First-principles data

The (11-20) face of rhombohedral Ti2GaN (R3m, no. 160) (slab thickness = 4.4 Å) was studied in DFT-PBEsol, where its density of states within about 0.2 eV of the Fermi level equals 0.624 states/eV per atom. Within DFT-PBEsol, Fe3Co2Ni (P4mm) is found to have a density of states within about 0.2 eV of the Fermi level of 1.309 states/eV per atom, a spin polarisation near the Fermi level of -19.46 %, a shear modulus (Hill average) of 52.55 GPa, a Young's modulus (Hill average) of 142.5 GPa, an elastic constant C11 of 337.8 GPa and an elastic constant C12 of 66.63 GPa. Within DFT (LDA), the (100) face of tetragonal HfCoSi (P4/nmm, no. 129) (slab thickness = 11.1 Å) is found to have a density of states within about 0.2 eV of the Fermi level of 0.731 states/eV per atom. The (110) face of tetragonal VW2Ge3Si3 (I4mm, no. 107) (slab thickness = 9.1 Å) was studied in DFT-PBEsol, where its density of states within about 0.2 eV of the Fermi level equals 0.700 states/eV per atom. Within DFT-PBEsol, the (10-11) face of rhombohedral Ni3Sn2 (R-3m, no. 166) (slab thickness = 13.2 Å) is found to have a density of states within about 0.2 eV of the Fermi level of 0.695 states/eV per atom. The (001) face of monoclinic MnCu2Zn6 (C2/m, no. 12) (slab thickness = 11.3 Å) was studied in DFT-r2SCAN (remark: not the ground state), where its density of states within about 0.2 eV of the Fermi level equals 0.388 states/eV per atom and its largest spin moment on one atom equals 3.829 μB. tetragonal CaIrFeGe2 (I-4m2, no. 119) was studied in DFT-r2SCAN, where its density of states within about 0.2 eV of the Fermi level equals 0.560 states/eV per atom, its spin polarisation near the Fermi level equals -7.14 % and its largest spin moment on one atom equals 2.076 μB. Within DFT-HSE06, rhombohedral Ni3Ge2 (R-3m, no. 166) is found to have a density of states within about 0.2 eV of the Fermi level of 0.412 states/eV per atom. The (010) face of monoclinic Hf3ZrC2N2 (C2/m, no. 12) (slab thickness = 8.1 Å) was studied in TM, where its density of states within about 0.2 eV of the Fermi level equals 0.346 states/eV per atom. The (110) face of tetragonal Ni2AgSi (P4/mmm, no. 123) (slab thickness = 7.7 Å) was studied in DFT (LDA), where its density of states within about 0.2 eV of the Fermi level equals 0.473 states/eV per atom. The (100) face of monoclinic VIr8Ni2 (C2/m, no. 12) (slab thickness = 19.5 Å) was studied in vdW-DF2, where its density of states within about 0.2 eV of the Fermi level equals 1.051 states/eV per atom. A thin film exposing the (010) face of W5Ag (parent-cubic {100} orientation, with a thickness of about 14 Å) was studied in DFT-r2SCAN, where its density of states within about 0.2 eV of the Fermi level equals 0.931 states/eV per atom. Within DFT-r2SCAN, tetragonal Ta2W2VC5 (I4/mmm, no. 139) is found to have a density of states within about 0.2 eV of the Fermi level of 0.462 states/eV per atom. Within DFT (LDA), the (100) face of tetragonal RhZn8 (I4/mmm, no. 139) (slab thickness = 8.2 Å) (remark: doubtful) is found to have a density of states within about 0.2 eV of the Fermi level of 0.334 states/eV per atom. trigonal CoNi2Ga6 (P-3m1, no. 164) was studied in DFT-PBEsol, where its density of states within about 0.2 eV of the Fermi level equals 0.499 states/eV per atom. Within rVV10, a sheet of WSnS4 (Pmmn) (2 layers) is found to have a density of states within about 0.2 eV of the Fermi level of 0.359 states/eV per atom. Within DFT-r2SCAN, a (100) film of Zn2In3 (about 11 Å thick, with Mg for the outermost In) is found to have a density of states within about 0.2 eV of the Fermi level of 0.393 states/eV per atom. The (110) face of tetragonal Rh3CoGa4 (P4/mmm, no. 123) (slab thickness = 8.4 Å) was studied in DFT-HSE06, where its density of states within about 0.2 eV of the Fermi level equals 0.276 states/eV per atom, its spin polarisation near the Fermi level equals 11.76 % and its largest spin moment on one atom equals 1.724 μB. MgPd2Sb (Fm-3m) was studied in r²SCAN+SOC, where its density of states within about 0.2 eV of the Fermi level equals 0.303 states/eV per atom and its mean Fermi velocity equals 8.494 10⁵ m/s. Within DFT-HSE06, the (001) face of tetragonal Ba9Ga4 (I4/m, no. 87) (slab thickness = 8.4 Å) is found to have a density of states within about 0.2 eV of the Fermi level of 0.814 states/eV per atom. Within DFT-r2SCAN, the (110) face of tetragonal RhSn4 (I41/acd, no. 142) (slab thickness = 8.9 Å) is found to have a density of states within about 0.2 eV of the Fermi level of 0.361 states/eV per atom. The (110) surface of Mg4La2AuAg (Amm2) (6.0 Å film) was studied in DFT-r2SCAN (remark: doubtful), where its density of states within about 0.2 eV of the Fermi level equals 0.781 states/eV per atom. The (001) face of orthorhombic ScPtAl (Pnma, no. 62) (slab thickness = 11.3 Å) was studied in DFT-r2SCAN, where its density of states within about 0.2 eV of the Fermi level equals 0.584 states/eV per atom. Within DFT-PBEsol, Pt2Ni2Cu5Al (C2) is found to have a density of states within about 0.2 eV of the Fermi level of 0.546 states/eV per atom, a shear modulus (Hill average) of 64.45 GPa, a Young's modulus (Hill average) of 174.4 GPa, a Poisson's ratio (Hill average) of 0.353, a longitudinal speed of sound in a polycrystal of 4.945 km/s and a transverse speed of sound in a polycrystal of 2.357 km/s. Within DFT-r2SCAN, a (101) film of Au2SiTe4 (about 10 Å thick (on the ordered crystal's own axes), with Se for the outermost Te) is found to have a density of states within about 0.2 eV of the Fermi level of 0.542 states/eV per atom. The (110) face of tetragonal Rh8Cu (I4/mmm, no. 139) (slab thickness = 11.3 Å) was studied in HSEsol, where its density of states within about 0.2 eV of the Fermi level equals 0.962 states/eV per atom. The (110) face of monoclinic CaO4 (P2/m, no. 10) (slab thickness = 9.1 Å) was studied in DFT-r2SCAN (remark: doubtful: the average over energy may be far from the value at the Fermi level itself, and can even change the other way), where its density of states within about 0.2 eV of the Fermi level equals 1.202 states/eV per atom. The (10-10) face of hexagonal LaCu3Ge2 (P63/mmc, no. 194) (slab thickness = 7.1 Å) was studied in DFT-PBEsol, where its density of states within about 0.2 eV of the Fermi level equals 0.601 states/eV per atom. tetragonal LaRuNiAs2 (P4/nmm, no. 129) was studied in DFT-PBEsol, where its density of states within about 0.2 eV of the Fermi level equals 0.607 states/eV per atom, its shear modulus (Hill average) equals 69.57 GPa, its Young's modulus (Hill average) equals 180.0 GPa, its elastic constant C11 equals 221.1 GPa, its elastic constant C12 equals 122.2 GPa and its elastic constant C13 equals 100.7 GPa. Within DFT-PBEsol, the (100) face of tetragonal TaIrNiZn (I-4m2, no. 119) (slab thickness = 5.8 Å) is found to have a density of states within about 0.2 eV of the Fermi level of 0.836 states/eV per atom. A thin film exposing the (110) face of TaCuZn2 (~8 Å thick, outermost Cu replaced by Au) was studied in DFT-HSE06, where its density of states within about 0.2 eV of the Fermi level equals 0.217 states/eV per atom. Within BEEF-vdW, tetragonal LaZr2Ir2 (I4/mmm, no. 139) is found to have a density of states within about 0.2 eV of the Fermi level of 0.781 states/eV per atom.